How well do first-principles methods describe NbMoN (P4/nmm)?

Lattice constant c: calculated: r²SCAN 7.797 Å | measured: 7.799 Å
Lattice constant a: calculated: r²SCAN 3.091 Å | measured: 3.095 Å